r2SCAN predicts that InGaZnO$_{4}$ (R3m) with [B_In] = 7.7×10²⁰ cm⁻³ (6.25% of all In sites) (crystal with Ga and Zn in separate layers, periodic array of neutral dopants, at the undoped r2SCAN lattice, site symmetry 3m) (remark: not checked against measurements; another form is close in energy, and other methods may prefer it) has a mean nearest-neighbour distance of boron of 2.216 Å, a minimum nearest-neighbor bond length d$_{min}$ of B of 1.419 Å, a longest B nearest-neighbor bond length of 3.012 Å, a displacement Δr of B relative to the host lattice site of 0.99 Å, an average nearest-neighbor distance of the replaced atom in the undoped crystal of 2.188 Å and an average linear lattice expansion if the cell were free to relax of -0.123 %.